Computed values

Calculations on CH3 loss from Si(CH3)2(OC(CF3)(CHC(CF3)(O)))* to give Si(CH3)(OC(CF3)(CHC(CF3)(O)))* and CH3* on Cu(111) with rev-vdW-DF2 (remark: this method missed its lab check) yield a forward barrier Ea,fwd, referenced to the adsorbed reactant of 1.05 eV.
With RPBE//rev-vdW-DF2, we obtain for the reaction Co(acac)3* → Co(CH3C(O)CHC(CH2)O)(acac)2* + H* on Co/Si-terminated CoSi(100) precovered with 3.8 I per nm² (1.56 nm² cell, acac: acetylacetonate) (remark: the search may have missed a lower arrangement of the layer; the reactant is unbound in this method, so this means little) a forward barrier Ea,fwd, referenced to the adsorbed reactant of 1.24 eV.